Calculated properties

In experiments on undoped Na2ZnGe2S6 (Cc), the band gap is 3.25 eV.
Task: estimate the HSE06 result for Li substituting for Na (6-fold site) in Na2ZnGe2S6 (Cc) (1 in 8).
Answer: theoretical largest spacing between adjacent energy levels near the Fermi level 3.529 eV and theoretical energy of the lowest unoccupied state relative to the highest occupied state 3.529 eV

Q: What does HISS give for Sr substituting for Ac in AcScO3 (Imma) (1 in 8)?
A: The theoretical largest spacing between adjacent energy levels near the Fermi level is 6.515 eV, the theoretical energy of the lowest unoccupied state relative to the highest occupied state is 0.000 eV, the net magnetic moment of the simulation cell (spin only) is 1 μ_B and the highest spin moment of any atom is 0.114 μ_B.